- tetragonal Ga2CuTi2Zr (space group I4/mmm): DFT-r2SCAN cell volume per atom 16 Å^3/atom
- tetragonal ordered In2As0.5P0.5Bi (space group I-4), -0.75% biaxial strain in the (001) plane: DFT-HSE06 strain energy per atom 1.066 meV per atom, average of the two in-plane principal stresses (tension taken as positive) -0.586 GPa
- NaBC (space group P63/mmc), -3% biaxial strain in the (0001) plane: DFT-r2SCAN strain energy per atom 33.16 meV per atom, average of the two in-plane principal stresses (tension taken as positive) -20.04 GPa
- orthorhombic PdRuSi2 (space group Pmc21): optB86b-vdW cell volume per atom 14 Å^3/atom